DFT results

r²SCAN run on popovite (Cu₅O₂(AsO₄)₂), (001) surface, Cu termination above O finished: outward displacement of the outermost Cu atoms relative to the slab centre = -0.62 Å
r2SCAN+rVV10 run on C₄H₇ClN₂Na₂O₄S (Imma, No. 74), hole trapped by its own lattice distortion (remark: no self-trapped carrier was found) finished: polaron self-trapping energy = 0.00 eV
r2SCAN with HSE06 band edges run on BaSr₂F₆ (I4/mmm, No. 139), Sr self-interstitial (remark: further charges may be stable) finished: number of unpaired electrons (q = +2) = 0.00, number of unpaired electrons (q = +1) = 1
r²SCAN run on Zn₅Al₃ (Cmmm, No. 65), (010) surface, half a plane of Zn₂Al₂ termination above Zn₃Al finished: outward displacement of the outermost Zn atoms relative to the slab centre = -0.27 Å, outward displacement of the outermost Al atoms relative to the slab centre = -0.16 Å